Simulation summary

Q: What does PBEsol on HSE06 geometries give for F on O's site next to a vacancy of In in bixbyite In2O3 (Ia-3) (charge -1, spin 1/2, on the In site with 6 O at a mean 2.19 Å, about C1 symmetry, nucleus: In with 6 O at 2.13 to 2.26 Å, 4.76 Å from the atom with the most spin) (remark: this charge is never the stable one; the isotropic part lacks core polarization)?
A: The Fermi contact hyperfine parameter a of ¹¹⁵In is -46.2 MHz and the axial hyperfine parameter b for indium-115 (with A∥ = a + 2b) is 2.68 MHz.

Q: What does DFT-HSE06 give for an indium–oxygen divacancy (VIn–VO) in monoclinic InGaZnO4 (IGZO) (No. 10) (Ga and Zn ordered in rows, charge 0, spin 1/2, on the In site with 6 O at a mean 2.19 Å and the O site with 3 In and 1 Zn at a mean 2.12 Å, about Cs symmetry, nucleus: In with 6 O at 2.12 to 2.28 Å, 3.99 Å from the atom with the most spin, mean of 2 alike) (remark: the isotropic part lacks core polarization)?
A: The Fermi contact hyperfine parameter a of ¹¹⁵In is -2.97 MHz and the axial hyperfine parameter b for indium-115 (with A∥ = a + 2b) is 0.25 MHz.

Task: estimate the r2SCAN on HSE06 geometries result for the indium-silicon pair (In_Si–Si_i) in diamond cubic silicon (charge 0, spin 1/2, about Cs symmetry, nucleus: In with 5 Si at 2.44 to 2.79 Å, part of the defect, 2.52 Å from the atom with the most spin) (remark: probably depends on the cell's size; the isotropic part lacks core polarization; in a test radical the isotropic part was over 25% off the all-electron value).
Answer: Fermi contact hyperfine parameter a of ¹¹⁵In 35.8 MHz and axial hyperfine parameter b for indium-115 (with A∥ = a + 2b) 15.0 MHz

Task: estimate the DD-PBE0 on HSE06 geometries result for an indium–phosphorus divacancy (VIn–VP) in zinc-blende indium(III) phosphide (No. 216) (charge +1, spin 1/2, about Cs symmetry, nucleus: In with 4 P at 2.56 Å, 4.8 Å from the atom with the most spin) (remark: the isotropic part lacks core polarization).
Answer: Fermi contact hyperfine parameter a of ¹¹⁵In -15.1 MHz and axial hyperfine parameter b for indium-115 (with A∥ = a + 2b) -0.34 MHz